r²SCAN+rVV10 predicts that the (001) face of Hg-Sn-Bi compound HgSnBi₂ (Pmmn, #59) has a work function of 4.32 eV.
r2SCAN predicts that the (110) face of D8m Cr₅Si₃ (NSP calculation) has a work function of 4.90 eV.
RPBE gives the (110) face of Pd-Sn compound Pd₅Sn (Cmme, #67) a work function of 4.73 eV.
r²SCAN+D4 predicts that the (100) face of NbWS₄ (niobium tungsten sulfide) (Pmmn, #59) has a work function of 6.09 eV.
r²SCAN+rVV10 gives the (102) face of Sc₂SbS (Pnma, #62) a work function of 3.53 eV.
r2SCAN predicts that the (01-15) surface of GaSnO2 (R-3m) has a work function of 4.24 eV.
r2SCAN gives the (001) surface of Nb3Ni3Ga2 (Cmcm) (no spin) a work function of 4.71 eV.
r2SCAN predicts that the (130) surface of Zr4AlN2 (Cmcm) has a work function of 3.63 eV.
r2SCAN gives the (110) surface of B2 TaRu (Pm-3m) a work function of 4.47 eV.
r2SCAN gives the (112) face of Hf₅N₂ (hafnium nitride) (C2/c, #15) a work function of 3.95 eV.
r2SCAN gives the (10-12) surface of RhB (P63/mmc) a work function of 4.99 eV.
r2SCAN gives the (001) face of Nb₅ZnSb₂ (niobium zinc antimonide) (I4/mcm, #140) a work function of 3.91 eV.
r2SCAN gives the (221) surface of TmRh3B (Pm-3m) a work function of 4.27 eV.
r2SCAN gives the (111) face of Heusler SnPd₂Y a work function of 4.49 eV.
r2SCAN predicts that the (001) surface of Mn2Pd6Cu (P42/mnm) has a work function of 4.63 eV.
r2SCAN gives the (301̄) face of Sc₂Zr₃N₄ (scandium zirconium nitride) (C2/m, #12) a work function of 2.65 eV.
r²SCAN+rVV10 predicts that the (221) face of MgRh₂Ge (magnesium rhodium germanide) (Fm3̄m, #225) has a work function of 4.10 eV.
r²SCAN+rVV10 predicts that the (111) surface of LaScAu (P4/nmm) has a work function of 3.46 eV.
r²SCAN+rVV10 predicts that the (101̄2) face of GaV₂N MAX phase has a work function of 3.89 eV.
r2SCAN gives the (101) face of Sc-Ir-Ga compound Sc₂IrGa₈ (P4/mmm, #123) a work function of 4.12 eV.
r²SCAN+rVV10 predicts that the (001) face of CaNi₂Ge₂ (calcium nickel germanide) (I4/mmm, #139) (NSP calculation) has a work function of 2.49 eV.
r2SCAN gives the (312) face of Nb-Pd-Pt compound Nb₆PdPt (Pm3̄, #200) a work function of 3.91 eV.
r2SCAN gives the (111) face of Sc-Co-Al compound Sc₆Co₂Al (Immm, #71) a work function of 3.68 eV.
r²SCAN+rVV10 predicts that the (112) face of La-Au-Bi compound LaAuBi₂ (P4/nmm, #129) has a work function of 4.02 eV.